Simulation summary

The (110) surface of Hf2FeCu [P4/mmm] (6.6 Å film) was studied in HSE12, where its calculated E_g equals 0.0 eV.
The (110) surface of Fe5Ir [P4/mmm] (7.9 Å film) was studied in HISS, where its calculated E_g equals 0.0 eV.
Within HSE, a GeNiV(001) slab [P21/m] (13.4 Å thin film) is found to have a calculated E_g of 0.0 eV.
Within HISS, a LuNbO6Sr2 double perovskite(010) slab (5.8 Å thin film) is found to have a calculated E_g of 4.9 eV.
Within HISS, a MoNb2W2(010) slab [Fmm2] (6.8 Å thin film) is found to have a calculated E_g of 0.0 eV.
Within HISS+SOC, a Br4Cs5H(100) slab [I4/mmm] (10.1 Å thin film) is found to have a calculated E_g of 3.6 eV.
a B-O5Ta2(001) slab (5.4 Å thin film) was studied in HSE, where its calculated E_g equals 4.2 eV. Measurements on bulk O5Ta2 (phase not stated) find a band gap of 3.9 eV.
Within GGA-PBEsol, a CoGeNi(110) slab [Pmc21] (10.0 Å thin film) is found to have a calculated E_g of 0.0 eV.
The (110) surface of Ti2NbSn [Ama2] (8.5 Å film) was studied in HSE, where its calculated E_g equals 0.0 eV.
a BaLi2Sb2Sr(11-20) slab [P-3m1] (12.1 Å thin film) was studied in LDA, where its calculated E_g equals 0.9 eV.
Within HSE, Ge5Te6 [C2/m] is found to have a calculated E_g of 0.0 eV.
Within r²SCAN, a C5Ta2Zr3(100) slab [C2/m] (14.0 Å thin film) is found to have a calculated E_g of 0.0 eV.
Within HSE, the (11-20) surface of Ba2MgSn6 [P-3m1] (13.9 Å film) is found to have a calculated E_g of 0.0 eV.
A slab cut parallel to the (10-10) plane of Hf2Si (thickness ≈ 12 Å, Ta substituted for the outermost Hf) was studied in HSE, where its calculated E_g equals 0.0 eV.
Within GGA-PBEsol, a Cu5Ni2Pt(100) slab [I4/mmm] (5.4 Å thin film) is found to have a calculated E_g of 0.0 eV.
Within HSE, RhPt8 [I4/mmm] is found to have a calculated E_g of 0.0 eV.
Within HSEsol, chalcopyrite As2GeZn is found to have a calculated E_g of 1.1 eV. Measurements on it find a band gap of 1.15 eV.
an ordered AlP0.5As0.5(100) slab [Pca21] (6.8 Å thin film) was studied in LDA, where its calculated E_g equals 1.7 eV.
Within HSE, an AuCoSn6(11-20) slab [R-3] (12.6 Å thin film) is found to have a calculated E_g of 0.0 eV.
BeSeTeZn [P3m1] was studied in GW (G₀W₀@r²SCAN), where its calculated E_g equals 2.8 eV.
a Hf2NbO8Ta(100) slab [Cmm2] (10.2 Å thin film) was studied in r²SCAN, where its calculated E_g equals 0.0 eV.
Within LDA, a ullmannite-type BiIrTe(001) slab (16.3 Å thin film) (remark: doubtful: the gap is so narrow that the bands may be crossed or inverted) is found to have a calculated E_g of 0.1 eV.
Within WC, VNi [P4/nmm] is found to have a calculated E_g of 0.0 eV.
NbSe4W [Cm] was studied in HSE06+D3(BJ), where its calculated E_g equals 0.0 eV.